Simulation summary

Crystal & System & Method & Remark & Result \\
\hline
N vacancy plus H close to the interface between Al$_2$O$_3$ and the (0001) face of GaN & Al$_2$O$_3$/GaN interface 1, gallium-polar (0001) orientation of the GaN, 1.5 Å into the GaN & r2SCAN & one site in one model; one charge is only metastable; the passivant doesn't stay bonded at the defect; includes a wider rearrangement of the stack; its depth differs with its charge; the same calculation in HSE06 missed its lab check & trap energy E$_T$ − E$_V$ for the +3/+2 transition, with respect to the GaN valence band -0.13 eV; trap energy E$_T$ − E$_V$ for the +2/+1 transition, with respect to the GaN valence band 2.77 eV \\
oxygen-vacancy–nitrogen complex near the interface of SiO$_2$-capped polar GaN & 0.7 Å from the Ga-face GaN (0001) interface (interface 1) into the amorphous SiO$_2$ & HISS & one site in one model; the same calculation in HSE06 missed its lab check & trap energy E$_T$ − E$_V$ for the +1/0 transition, with respect to the GaN valence band 1.17 eV; trap energy E$_T$ − E$_V$ for the 0/-1 transition, with respect to the GaN valence band 2.47 eV \\
a Ga vacancy near the interface of Al2SiO5 on GaN(0001) & 1.5 Å into the GaN from interface 2, the N face, (000-1), of GaN against Al2SiO5, at a site bonded to 4 N & r2SCAN & one site in one model; the defect moves or rebonds away from this site; the same calculation in HSE06 missed its lab check & trap energy E$_T$ − E$_V$ for the +2/+1 transition, with respect to the GaN valence band 1.20 eV; trap energy E$_T$ − E$_V$ for the +1/-1 transition, with respect to the GaN valence band 1.17 eV \\
Ga_Si near the Si$_3$N$_4$/GaN heterointerface on the polar faces & a-Si$_3$N$_4$/GaN(0001) Ga-face, interface 1, 2.6 Å into the a-Si$_3$N$_4$, site bonded to 4 N & HISS & one site in one model; the defect moves or rebonds away from this site; the same calculation in HSE06 missed its lab check & trap energy E$_T$ − E$_V$ for the 0/-1 transition, with respect to the GaN valence band 1.15 eV \\
near-interface V_Ga, fully strained (pseudomorphic) Al$_{0.25}$Ga$_{0.75}$N on GaN(0001) & interface 1: Ga-polar GaN(0001) against Al$_{0.25}$Ga$_{0.75}$N, site 6.2 Å into GaN with 4 N neighbours & TASK & one site in one model; a metastable level in HSE06; a broken-symmetry spin state; the same calculation in HSE06 missed its lab check & trap energy E$_T$ − E$_V$ for the +1/0 transition, with respect to the GaN valence band 0.06 eV \\